DFT results

crystal; symmetry; system; functional; remark; result
Ga7Al24WN32; P1; -; r2SCAN; -; formation energy -1.31 eV per atom
ordered CdSnSb1.5As0.5; No. 5; -; r2SCAN+rVV10; -; calculated band gap 0.00 eV
CuHgSe2; I-42d; -; r2SCAN+rVV10; -; "density 7.34 g/cm³; energy above competing phases 41 meV/atom; cohesive energy 2.75 eV/atom; states at Fermi level 0.67 per eV per atom"
CaRh3Ge2; P6/mmm; -; r2SCAN; -; calculated band gap 0.00 eV
Ag4Al4Sc3; No. 71; -; r2SCAN; -; net magnetic moment 0.03 μB per atom
SrCu2SiSe4; I222; (011) surface; r2SCAN; perhaps lowered by a distortion; surface energy 0.34 J/m²
Nd4O4S3; No. 38; -; G₀W₀@r2SCAN; 4f levels left out; calculated band gap by G0W0 3.82 eV
SiSe; Cmc21; -; r2SCAN+D4; -; exfoliation energy 14.4 meV/Å²
CeGeTi; No. 139; -; r2SCAN; -; net magnetic moment 1.01 μB per atom
CdNi; No. 227; -; r2SCAN; -; formation energy -0.01 eV per atom
InNi2Sc6; No. 71; -; r2SCAN; -; net magnetic moment 0.00 μB per atom
AgCu2La2; No. 65; -; r2SCAN; -; "density 7.32 g/cm³; energy above competing phases 3 meV/atom; cohesive energy 3.92 eV/atom; states at Fermi level 0.66 per eV per atom"